At the PBEsol on r2SCAN geometries level, a neutral iridium-site vacancy in tetragonal IrO2 (P42/mnm, tetragonal) (remark: not checked against measurements) shows a formation energy referenced to bulk Ir of 2.99 eV.
According to r2SCAN, an O atom (bonded to 1 In and 3 Zn; 2.89 Å from the defect) at interstitial H (charge +1; as a hydroxyl; nearest metals Zn at 2.3 Å, Zn at 2.6 Å, Zn at 2.6 Å, In at 2.7 Å and In at 2.8 Å) in amorphous In-Ga-Zn oxide (In:Ga:Zn = 1:1:2) (remark: not checked against measurements; a learned potential made the glass; without the cell's charged background, about 0.2 eV higher per unit of positive charge; with the core hole its sign may differ) has an initial-state ΔBE(O 1s) vs. the O mean in the defect-free film of -0.38 eV and an O 1s binding energy shift in the initial-state approximation, relative to the same atom without the defect of -0.10 eV.
At the r2SCAN level, Al on Si's site next to interstitial O in β-Si3N4 (P63/m) (charge -1) shows a Bader charge of one Si atom 3.0 Å from the defect center of 3.08 e, a Si Bader charge (mean of 2 atoms, 3.1 Å from defect centre) of 3.09 e, a N Bader charge (mean of 2 atoms, 3.4 Å from defect centre) of -2.31 e and a Bader charge of one Si atom 3.7 Å from the defect center of 3.09 e.
At the optB86b-vdW on r2SCAN geometries level, substitutional silicon in cubic Cu (Fm-3m, cubic) (remark: not checked against measurements) shows a heat of solution of Si from bulk silicon of -0.18 eV.
At the RPBE//rev-vdW-DF2 level, the reaction acac* → CH3C(O)CC(CH3)O* + H* on Al-terminated RuAl(100) (acac: acetylacetonate) (remark: not checked against measurements) shows a reaction energy at infinite separation of the adsorbed species of -0.30 eV.
According to optB88-vdW//rev-vdW-DF2, the reaction Rh(acac)(cod)* → Rh(cyclo[CH2CH2CHCHCH2CHCHCH])(acac)* + H* on Rh(111) precovered with 5.1 H per nm² (1.57 nm² cell, acac: acetylacetonate, cod: 1,5-cyclooctadiene) (remark: the same calculation in rev-vdW-DF2 missed its lab check on clean surfaces' barriers; any barrier to entering the layer is left out) has an apparent activation barrier, referenced to the gas-phase reactant of -1.65 eV.
According to PBE0-D3(BJ), the gas-phase reaction Mo(CO)5(PMe3) → Mo(CO)5 + PMe3 has a r(Mo-P), leaving ligand, reactant geometry of 2.499 Å, a total Wiberg-Mayer bond order to the leaving ligand of 0.47, a compliance-based force constant of the bond that breaks of 134 N/m, a q_Bader(leaving ligand) in the reactant of 0.17 e and a vertical electronic dissociation energy (unrelaxed fragments) of 220 kJ mol⁻¹.
According to PBEsol ΔSCF on r2SCAN geometries, an oxygen-site vacancy in wurtzite BeO (charge 0, atom: Be with 3 O at 1.65 to 1.66 Å, 1.6 Å from the defect) (remark: such values missed their lab check, which had only other elements) has a Be 1s core-level binding energy shift from the defect-free crystal of -0.44 eV.
At the LDA level, columnar-ordered Sc-substituted wurtzite GaN (Sc on 16.7% of cation sites, filled columns parallel to the c axis) (supercell of Ga40Sc8N48, σ_ij = 0 for all components) (remark: the same calculation in HSE06 missed its lab check) shows a calculated energy gap (counting any defect levels) of 2.5 eV.
According to ωB97M-V//ωB97X-D3(BJ), the gas-phase dissociative electron attachment e⁻ + TeBr4 → TeBr3 + Br⁻ (remark: not checked against measurements) has a minimum energy thermochemically required for the reaction at 0 K of -1.52 eV.
According to ωB97M-V//ωB97X-D3(BJ), the gas-phase dissociation GaMeCl⁺ → GaCl + CH3⁺ (remark: not checked against measurements) has an energy change on dissociation at 0 K of 3.58 eV.
At the r2SCAN level, interstitial hydrogen in cubic AlOs (Pm-3m, cubic) (energetically preferred site, H with 2 Os and 2 Al neighbors, referenced to H2 gas) (remark: not checked against measurements) shows a solution energy without ZPE correction of 0.58 eV and an E_sol (with ZPE) of 0.69 eV.
At the a mean-field microkinetic model on optB88-vdW//rev-vdW-DF2 (worse than guessing on published processes) level, thermal atomic layer deposition of Mo on Mo(110) from MoCl5 and SiH4, with MoCl5 dosed first (doses: 10 Pa for 2 s then 100 Pa for 10 s, with 5 s purges) (remark: this model missed its lab check; some by-products' volatility is assumed; self-limited growth) shows a net Mo growth per cycle at 100 °C of 0.21 atoms/nm², a net Mo growth per cycle at 200 °C of 0.36 atoms/nm², a net Mo growth per cycle at 300 °C of 0.34 atoms/nm² and a net Mo growth per cycle at 400 °C of 0.60 atoms/nm².
At the RPBE level, cobalt at the coincidence-lattice interface of rhodium (111) with the (0001) face of β-phase Si3N4 (1 solute per 1.56 nm², 25:3 surface unit cell match, twist angle 30°, Si3N4 strain 2% and 2%) (remark: the same calculation in r2SCAN missed its lab check; an idealized interface, with no sites tried inside the Si3N4) shows a free-surface minus interface segregation energy per solute atom (Rice-Wang, negative = embrittling), with the solute on the Rh fracture surface of 0.01 eV.
At the rev-vdW-DF2 on r2SCAN+rVV10 geometries level, one Ni atom on free-standing monolayer 1H-MoS2 with two neighbouring empty S columns (remark: the same calculation in r2SCAN+rVV10 missed its lab check) shows a depth of the deepest binding site below the free-atom energy (positive if bound) of 4.32 eV, a transition-state energy relative to the isolated atom, for passage through the sheet of -2.76 eV, an energy at the most stable site relative to an adatom on the pristine sheet of -0.90 eV and a transition-state energy of through-layer migration, adatom on the pristine layer as reference of 0.66 eV.
According to ωB97M-V without VV10//ωB97X-D3(BJ), gaseous Se(SH) (name: (sulfanyl)selenium) has a dipole moment of 1.03 D.
According to transition-state theory on optB88-vdW//r2SCAN+rVV10, the reaction MoCl5 → MoCl4* + Cl* at a full inhibitor layer of butanethiol (bound by BuSH → C4H9S* + H*; 5.1 per nm²), less one molecule per cell, on clean C54-TiSi2(001) (at a gas pressure of 10 Pa, in a 1.57 nm² simulation cell) (remark: not checked against measurements; no saddle was found; the product can fall back, so it assumes a further step that takes 1 s; the products lie above the transition state; the slab has a lower form; with estimated vibrations) has a log10 of the net rate per site in s⁻¹ at 250 °C, for this reaction in the absence of competing ones of -9.4, a log10 of the net rate per site in s⁻¹ at 400 °C, for this reaction in the absence of competing ones of -7.7 and a log10 of the net rate per site in s⁻¹ at 550 °C, for this reaction in the absence of competing ones of -8.6.
At the harmonic transition-state theory on optB88-vdW//rev-vdW-DF2 level, the decomposition of surface-bound Zn(C2H5)F to surface-bound Zn(C2H5) and fluorine adatom on Ir(111) (remark: the same calculation in rev-vdW-DF2 missed its lab check on barriers; no saddle was found on the path) shows a log10 of the forward rate coefficient in s⁻¹ at 200 °C of 10.8, a log10 of the forward rate coefficient in s⁻¹ at 300 °C of 11.3, a log10 of the forward rate coefficient in s⁻¹ at 400 °C of 11.7 and a log10 of the probability of reaction per surface impingement from the gas at 300 °C of 0.0.
At the LDA level, bilayer InSe (parallel, AbbA BccB stacking) (under -2% biaxial strain, stacking listed bottom to top, anions in uppercase) (remark: not checked against measurements) shows a VBM relative to the vacuum level above of -5.907 eV and an E_CBM − E_vac (top side) of -4.508 eV.
According to ωB97M-V/SMD//B3LYP-D4, the fourth intermediate in the aqueous cleavage of the Si-N bond of Si(NH2)3-N(SiH3)2 (a cluster model of silicon nitride) by water (helped by NH4⁺) (3 further explicit waters, etchant at 1 mol/L, associative path; at this point: adduct) has a Wiberg bond order between the central Si and the leaving N of 0.61, an IAO partial charge of the central Si of 1.72 e and a charge of the departing N atom in the intrinsic atomic orbital basis of -1.32 e.
According to PBEsol, layered hexagonal Al0.83Sc0.17N doped with 50 cat% Ga, held flat (σ = 0, single SQS configuration, Ga24Al16Sc8N48) (remark: the same calculation in HSE06 missed its lab check) has a calculated energy gap (counting any defect levels) of 2.0 eV.
According to transition-state theory on optB88-vdW//r2SCAN+rVV10, the reaction [C11H19O2]* + HfCp(NMe2)3 → NMe2* + [C11H19O2]Hf(C5H5)(NMe2)2* (HfCp(NMe2)3 = (cyclopentadienyl)tris(dimethylamido)hafnium) at a full inhibitor layer of 2,2,6,6-tetramethyl-3,5-heptanedione (enol) (bound by Hthd + OH* → C11H19O2* + H2O; 1.4 per nm²), less one molecule per cell, on amorphous SiO2 with 4.1 OH per nm² (1.45 nm² cell, gas at 10 Pa) (remark: not checked against measurements; an unconfirmed saddle; one patch of a glass that a learned potential made; other bonds change too; the slab has a lower form; with estimated vibrations) has a log10 of the net rate per site in s⁻¹ at 150 °C, for this reaction in the absence of competing ones of -27.1, a log10 of the net rate per site in s⁻¹ at 250 °C, for this reaction in the absence of competing ones of -22.8 and a log10 of the net rate per site in s⁻¹ at 350 °C, for this reaction in the absence of competing ones of -19.9.
At the r2SCAN on r2SCAN+rVV10 geometries level, intact adsorbed HfCl4 on O-precovered Ru(0001) (0.25 ML, hcp sites, 2×2) (surface coverage 0.99 nm⁻²) shows a WF after adsorption of 5.43 eV.
At the r2SCAN+rVV10 level, the reaction Si-N + H2 → Si-H + H-N of one molecule with one Si-N bond in a-SiN:H with 20 at.% H (Si44N62H26 model) (reactant complex, one representative bond of original length 1.8 Å between the attacked Si (bound to 4 N) and the leaving N (bound to 3 Si, at 113° and 140° to the bond)) (remark: the glass is a bond-switching model) shows a QTAIM charge of the attacked Si center of 3.08 e, a Bader charge of the leaving nitrogen of -2.30 e, a Bader effective charge of the attacking H atom from the molecule of 0.00 e and a q_Bader(transferred H) of -0.01 e.
According to r2SCAN + one-dimensional multiphonon theory with HSE06 coupling, a pair made of a carbon-site vacancy and a carbon-site vacancy in 4H-SiC (P63mc, hexagonal) (hk configuration on C sites, total magnetic moment 0 μ_B for q = +2 and 1 μ_B for q = +1) (remark: from an extrapolated curve; other routes probably dominate; such values missed their lab check badly, and real capture can be far faster) has a direct non-radiative multiphonon capture cross-section for electrons at room temperature, defect initially in charge state +2 of 3e-20 cm².
According to LAK on r2SCAN geometries, an O atom (of a hydroxyl; neighbours In at 2.10 Å (which has 4 O), In at 2.29 Å (6 O), In at 2.38 Å (6 O); H at 1.002 Å; 1.0 Å from the defect) at interstitial H (charge +1; as a hydroxyl; nearest metals In at 2.5 Å, In at 2.7 Å, In at 2.8 Å, In at 2.8 Å and In at 2.9 Å) in amorphous indium zinc oxide with an atomic In:Zn ratio of 5:1 (remark: such values missed their lab check; a learned potential made the glass; the sign means little, as η is near 1) has a C_Q (e²qQ/h) of ¹⁷O of -4.59 MHz and a η (EFG) of 0.88.
At the B3LYP-D4/C-PCM level, the first transition state in the aqueous oxidation of the Si-Si bond of SiH(OH)2-SiH3 (a cluster model of silicon) by H2O2 (3 further explicit waters, etchant at 1 mol/L, multistep oxidation; at this point: Si-O forms and 3 H transfers) shows a Si(central)–Si(leaving) bond length of 2.379 Å, an imag. freq. (abs. value) of 611 cm⁻¹, a r(Si–O, forming) of 1.879 Å and an attack angle relative to the bond to the leaving group of 83 degrees.
According to r2SCAN+rVV10, molybdenum substituting for boron in h-BN (P63/mmc, hexagonal) (remark: the spin is unsure) has an on-site magnetic moment of Mo in the -2 charge state, integrated over the PAW sphere of 0.88 μ_B.
According to r2SCAN+rVV10, a single Mo adatom on the adsorbate-free W-terminated WC(0001) face has a d_min(adatom–W) at the saddle point of the lowest-energy hopping path of 2.43 Å, a height above the topmost atom of the clean surface at the saddle point of the lowest-barrier hop of 1.91 Å, a QTAIM (Bader) charge at the saddle point of the lowest-barrier hop of -0.12 e and an adatom local spin magnetic moment, magnitude, by Hirshfeld analysis at the saddle of the minimum-barrier hop of 0.00 μ_B.
According to transition-state theory on rev-vdW-DF2//r2SCAN+rVV10, acetic acid adsorbed on bare W(110) (1.13 nm² cell, gas at 10 Pa) (remark: this method missed its lab check on desorption; the adsorbed molecule has a nearly broken bond) has a log₁₀ of the equilibrium fractional surface coverage of the undissociated molecule at 250 °C, reactions excluded of 0.0.
At the r2SCAN+rVV10 level, a surface Al atom (bonded to 4 O, and to N of the adsorbate; 1.7 Å below the adsorbate-free surface's top heavy atom) beside intact adsorbed Al(NMe2)3 on amorphous Al2O3 with 7.2 OH per nm² (coverage 0.90 per nm²) (remark: one small patch, and a learned potential made the glass; the surface is metastable, as it has a lower form; at best metastable, as a reacted form is lower; a bond of the surface opens) shows a min. Al-O bond distance of 1.79 Å, a max. Al-O bond distance of 2.00 Å and an interatomic distance of the Al-N bond (substrate to adsorbate) of 2.01 Å.
According to B2GP-PLYP-D3(BJ)//ωB97X-D3(BJ), the gas-phase dissociative electron attachment e⁻ + V(NH2)3 → V(NH2)2 + NH2⁻ (remark: not checked against measurements) has a minimum energy thermochemically required for the reaction at 0 K of 2.77 eV.